Y2AuPb (No. 11) by DFT-r2SCAN => mean atomic volume 26.6 A^3/atom